First-principles data

Within r2SCAN, Mn replacing Y in monoclinic Al3N4Y (space group Cm) (ordered phase of the alloy) is found to have a μ_Mn in the PAW sphere at defect charge state q = 0 of 3.58 μB and a μ_Mn in the PAW sphere at defect charge state q = -1 of 4.20 μB.